Computed values

r²SCAN+rVV10 run on CsAgHgSe2 (space group Cmme, #67) finished: mean electron mass = 0.27 electron masses
r²SCAN run on ordered Ga1.75Al0.25O3 (space group P-1, #2) finished: mean electron mass = 0.29 electron masses
r²SCAN run on Na5MnS4 (space group Pmmn, #59) finished: mean electron mass = 3.30 electron masses
r²SCAN run on TeO3 (space group R-3c) finished: mean electron mass = 0.56 electron masses
r²SCAN run on SrGeP2 (space group C2/c, #15) finished: mean electron mass = 0.52 electron masses
r²SCAN run on Na2CaV4O12 (space group P4/nbm, #125) finished: mean electron mass = 34.00 electron masses
r²SCAN+U run on NdFeO3 (space group Pnma) finished: mean electron mass = 5.10 electron masses
r²SCAN run on Sb6O13 (space group P21/m, #11) finished: mean electron mass = 0.58 electron masses
r²SCAN+U+rVV10 run on TlGeVCl6 (space group P312, #149) finished: mean electron mass = 4.00 electron masses
r²SCAN run on Rb3TiOF5 (space group I4mm, #107) finished: mean electron mass = 20.00 electron masses
r²SCAN+rVV10 run on C10H8N6 (space group P21, #4) finished: mean electron mass = 2.40 electron masses
r²SCAN+U run on AgNi(CO3)2 (space group C2/c) finished: mean electron mass = 8.60 electron masses